When the initial uptake of tricarbonyl(1,3-cyclohexadiene)ruthenium with no inhibitor on native tungsten oxide, modeled as amorphous WO3 with 4.1 OH groups per nm², relative to amorphous SiO2 with 4.1 OH groups per nm² (precursor at 10 Pa) is calculated with transition-state theory on rev-vdW-DF2//r2SCAN+rVV10 (no better than guessing on published processes) (remark: this method missed its lab check on sticking probabilities; first steps on ideal surfaces, not a film's selectivity; one patch of a glass that a learned potential made; the limits are for a further step that takes 1 s or no time; the slab has a lower form; this approach missed its lab check on selectivity; uptake on SiO2 may be too low; uptake on oxidised W may be too high), the lower limit of log10 of the uptake rate on oxidised W over that on SiO2 (150 °C) is -7.5, the lower limit of log10 of the uptake rate on oxidised W over that on SiO2 (250 °C) is -8.6, the lower limit of log10 of the uptake rate on oxidised W over that on SiO2 (350 °C) is -7.6, the upper limit of log10 of the uptake rate on oxidised W over that on SiO2 (150 °C) is 6.0, the upper limit of log10 of the uptake rate on oxidised W over that on SiO2 (250 °C) is 6.6 and the upper limit of log10 of the uptake rate on oxidised W over that on SiO2 (350 °C) is 5.2.